Simulation summary

We ran GAM on Sc2Au2Zn3 [C2/m] and found that its calculated bandgap energy is 0.00 eV.

We ran DD-RSH-CAM on Sr2SiGeH12 [R-3m] (+1.2% biaxial strain in the (0001) plane) and found that its calculated bandgap energy is 2.55 eV.

When As₂Br₂MoW [P3m1, #156] (-1% isotropic strain within the (0001) plane) is calculated with HSE06+D3(BJ), the calculated bandgap energy is 1.08 eV.

When AlAsO4 [P1] is calculated with DFT-r2SCAN, the calculated bandgap energy is 2.23 eV.

We ran HSE06+D3(BJ) on NbSiSe [P4/nmm] (-1.6% biaxial strain in the (001) plane) and found that its calculated bandgap energy is 0.00 eV.

When CuF₆Rb [R3̄m, #166] is calculated with MGGAC, the calculated bandgap energy is 1.07 eV.

We ran DD-RSH-CAM on Bi₆O₁₂Te [R3̄, #148] and found that its calculated bandgap energy is 4.00 eV.

When C₂₂H₁₈N₄O₆S₂ [P2₁/c, #14] (+1.5% strain along [100], no Poisson relaxation) is calculated with r2SCAN+D3(BJ), the calculated bandgap energy is 1.55 eV.

We ran DFT-r2SCAN on CrGa [Pm3̄m, #221] ([111] axis strained uniaxially by -1.6%) and found that its calculated bandgap energy is 0.00 eV.

We ran r2SCAN+rVV10 on Al₂In₄N₃Sb₃ [P3m1, #156] (at 1 GPa) and found that its calculated bandgap energy is 0.00 eV.

When STeV [I2₁2₁2₁, #24] is calculated with PBEsol+DMFT, the calculated bandgap energy is 0.00 eV.

When Na2Zn7Al [P-4m2] is calculated with DFT-r2SCAN, the calculated bandgap energy is 0.00 eV.

We ran HISS+SOC on Au₂IrLa₄Rh₃ [Cm, #8] and found that its calculated bandgap energy is 0.00 eV.

We ran DFT (LDA) on C₁₄H₂₄N₂NiO₁₅P₄ [C2/c, #15] and found that its calculated bandgap energy is 1.43 eV.

In experiments on O3W (hexagonal, P6/mmm), the optical gap is 3.17 eV (nanostructure, hydrothermal nanosheet film grown with 20% ethanol, UV-Vis Tauc plot). We ran DFT (LDA) on hexagonal O₃W [P6/mmm, #191] (+2% isotropic strain within the (112̄0) plane) and found that its calculated bandgap energy is 0.48 eV.

We ran DFT-r2SCAN on Sc₂Se₃Y [P3̄m1, #164] and found that its calculated bandgap energy is 0.00 eV.

We ran DFT-HSE06 on Ba₃O₉Ti₂Zr [Pmm2, #25] (+2% isotropic strain within the (010) plane) and found that its calculated bandgap energy is 3.60 eV.

When As₂CrCsS₇ [C2, #5] (in the CsCrP₂S₇ lattice) is calculated with DFT (LDA), the calculated bandgap energy is 0.56 eV.

We ran DFT-PBEsol on LiAgCu4Ga2S8 [Amm2] (+2% biaxial strain in the (010) plane) and found that its calculated bandgap energy is 0.00 eV.

When AlIn₂Se₃ [P1, #1] is calculated with HSE06+D3, the calculated bandgap energy is 1.83 eV.

We ran DFT-HSE06 on As₂Ca₂Ge [Cmc2₁, #36] (in the Ca₂GeP₂ lattice) and found that its calculated bandgap energy is 0.59 eV.

We ran DSH on Na₂PTe₄Tl [I4̄2m, #121] and found that its calculated bandgap energy is 1.61 eV.

We ran evGW0@r2SCAN on CdPb₂S₂Se [Imm2, #44] and found that its calculated bandgap energy is 1.13 eV.

We ran evGW0@r2SCAN on Mg₂Pb₂SeTe₃ [P4̄m2, #115] and found that its calculated bandgap energy is 1.12 eV.